First-principles data

[r2SCAN+rVV10] bare (10-10) surface of wurtzite ZnO, reaction SiH3* → SiH2* + H* (further dissociation; following SiH3(NiPr2) → SiH3* + NiPr2*; the grafted Si is bonded to one O of the surface), A = 1.34 nm² per surface cell: length of the new H-Zn bond in the product = 1.54 Å, length of the new Si-O bond in the product = 1.67 Å